[BEEF-vdW] tetragonal ScRu4Sn6(100) surface (space group I-42m, tetragonal), 10.2 Å film: density of states within about 0.2 eV of the Fermi level = 0.655 states/eV per atom
[BLYP] tetragonal MgYPt2(110) surface (space group P4/mmm, tetragonal), 4.9 Å film: density of states within about 0.2 eV of the Fermi level = 0.391 states/eV per atom
[GGA-PBEsol] La3Fe2B2N3 (space group I4/mmm): density of states within about 0.2 eV of the Fermi level = 0.356 states/eV per atom, spin polarisation near the Fermi level = -19.95 %, shear modulus (Hill average) = 63.49 GPa, Young's modulus (Hill average) = 167.7 GPa, elastic constant C11 = 223.3 GPa, elastic constant C12 = 174.2 GPa
[optPBE-vdW] tetragonal V5Cr4Zn(101) surface (space group P4/mmm, tetragonal), 11.4 Å film: density of states within about 0.2 eV of the Fermi level = 1.057 states/eV per atom